According to PBEsol, Ruddlesden-Popper Ba2SnO4 ((001)-plane biaxial strain: +3%, cell clamped out of plane) (remark: without LO-TO splitting) has a top zone-centre optical mode of 508 cm⁻¹.

According to MACE-MPA-0 (machine-learned potential), ScCu3In2O6 (space group C2/m, #12) (remark: without LO-TO splitting) has a top zone-centre optical mode of 632 cm⁻¹.

At the MEAM (force field) level, hcp Co (space group P63/mmc, #194) (-4.5% (0001) biaxial strain) (remark: without LO-TO splitting) shows a top zone-centre optical mode of 268 cm⁻¹.

According to PBE, MgCuSSe (space group P3m1, #156) (remark: without LO-TO splitting) has a top zone-centre optical mode of 358 cm⁻¹.